MgMnCu2S4 (I-42m), (100) surface, 8.0 Å film by r²SCAN -> valence band maximum below the vacuum level 5.04 eV
MgGaNO (Pca21), (100) surface, 5.6 Å film by r2SCAN+SOC -> valence band maximum below the vacuum level 5.22 eV